We ran r2SCAN on Sr$_2$ZrAlO$_6$ (Fm$\bar{3}$m) and found that its electron-phonon coupling strength λ is 0.151 and its electronic MFP λ$_e$ (T = 300 K) is 6.753 nm.

When AgCu$_3$ (Pmmm) is calculated with PBEsol, the electron-phonon coupling strength λ is 0.140 and the electronic MFP λ$_e$ (T = 300 K) is 35.75 nm.